When a neutral V_N center in willemite-II silicon nitride (I-43d, cubic) (28-atom cell, N-rich growth conditions) is calculated with PBEsol (remark: doubtful: it includes the strain energy of another functional's geometry), the defect formation energy is 5.47 eV.

We ran LDA on a neutral H_i center in ordered MoS0.25Se1.75 (P3m1, trigonal) (36-atom host supercell, chemical potentials taken from the elemental phases) (remark: doubtful: it includes the strain energy of another functional's geometry) and found that its defect formation energy is 0.79 eV.

We ran PBE on a neutral Hf_Zr center in ordered Hf0.75Zr0.25C (Pmmm, orthorhombic) (32-atom host supercell, chemical potentials taken from the elemental phases) and found that its defect formation energy is -0.13 eV.

We ran r2SCAN+D3(BJ) on a neutral S vacancy (site 2 of 4) in Mo3WS8 (Imm2) (24-atom cell, from the pure elements) and found that its defect formation energy is 3.40 eV.

We ran r²SCAN on a neutral H_i center in BaSrBiCl (P4/mmm, tetragonal) (32-atom host supercell, chemical potentials taken from the elemental phases) (remark: doubtful) and found that its defect formation energy is 0.04 eV.

We ran LDA on a neutral Cu interstitial in TlYS2 (R-3m) (28-atom cell, from the pure elements) (remark: doubtful: it includes the strain energy of another functional's geometry) and found that its defect formation energy is 1.20 eV.

We ran r²SCAN on a neutral N vacancy (site 2 of 4) in Ge3Si3N8 (Imm2) (28-atom cell, from the pure elements) and found that its defect formation energy is 3.55 eV.

We ran PBEsol+D3(BJ) on a neutral Al_Cu center in fluorite-type Al2Cu (24-atom cell, Al-rich growth conditions) (remark: doubtful: it includes the strain energy of another functional's geometry) and found that its defect formation energy is 0.79 eV.

When a neutral V_O center (site 5 of 6) in ordered Hf0.25Zr0.75O2 (Pmm2, orthorhombic) (24-atom host supercell, chemical potentials taken from the elemental phases) is calculated with PBE (remark: doubtful: it includes the strain energy of another functional's geometry), the defect formation energy is 5.97 eV.

When a neutral In vacancy (next to 6 As) in In5GaAs6 (Amm2) (24-atom cell, from the pure elements) is calculated with revPBE (remark: doubtful: it includes the strain energy of another functional's geometry), the defect formation energy is 0.28 eV.

When a neutral V_Al center in wurtzite aluminum nitride (P63mc, hexagonal) (36-atom cell, N-rich growth conditions) is calculated with PBEsol, the defect formation energy is 6.58 eV.

When a neutral O_i center in Cs4TiGeCl12 (R-3m, rhombohedral) (36-atom host supercell, chemical potentials taken from the elemental phases) is calculated with SevenNet-l3i5 (machine-learned potential), the defect formation energy is 0.44 eV.